DFT results

BHfN2Cl (space group I-4m2) by PBEsol (remark: doubtful) => linear birefringence (e-ray index minus o-ray index) 0.038
zincblende cadmium sulfide by RPBE+D3 => linear birefringence (e-ray index minus o-ray index) 0.000; vs experiment: CdS (hexagonal, P63mc): size of the birefringence 0.023 (at 589 nm)
Sc2InN3 (space group P-3m1), at the lattice parameters of Sc2GaN3 by PBEsol (remark: doubtful) => linear birefringence (e-ray index minus o-ray index) -0.094
B1 lead telluride by PBE => linear birefringence (e-ray index minus o-ray index) 0.000
BeZnS2 (space group P3m1) by PBEsol (remark: doubtful) => linear birefringence (e-ray index minus o-ray index) 0.064
Th2N2Te (space group I4/mmm) by r2SCAN (remark: doubtful: two programs disagree under PBEsol) => linear birefringence (e-ray index minus o-ray index) -0.214
AlBN2 (space group P3m1), +2.4% [0001] uniaxial strain by PBEsol (remark: doubtful) => linear birefringence (e-ray index minus o-ray index) 0.047
Th2N2Se (space group I4/mmm), on the lattice of Th2N2Te by PBEsol (remark: doubtful: two programs disagree under PBEsol) => linear birefringence (e-ray index minus o-ray index) -0.250
CdCl2 (cadmium chloride) (space group P-4m2) by PBE+D3(BJ) (remark: doubtful) => linear birefringence (e-ray index minus o-ray index) -0.065
SrTiO3 (strontium titanate) (space group P4mm) by PBEsol (remark: doubtful) => linear birefringence (e-ray index minus o-ray index) -0.029; vs experiment: SrTiO3 (phase not stated): size of the birefringence 0.0024 (single crystal, fully 18O-substituted, approximate low-temperature maximum, under 1.40 kV/cm along [110], rotating analyzer)
Ca3PI3 (space group Pm-3m) by PBEsol+D3(BJ) => linear birefringence (e-ray index minus o-ray index) 0.000
CdRh2O4 (space group Fd-3m) by r2SCAN => linear birefringence (e-ray index minus o-ray index) 0.000
γ-copper(I) iodide by PBEsol+D3(BJ) => linear birefringence (e-ray index minus o-ray index) 0.000
LaYO3 (space group P3m1) by PBE (remark: doubtful) => linear birefringence (e-ray index minus o-ray index) -0.047
portlandite CaH2O2 by PBE+D3(BJ) (remark: doubtful) => linear birefringence (e-ray index minus o-ray index) -0.067; vs experiment: size of the birefringence 0.029 (portlandite, optically negative)
LiInO2 (space group I41/amd), +2.4% biaxial strain in the (001) plane by PBEsol (remark: doubtful) => linear birefringence (e-ray index minus o-ray index) -0.035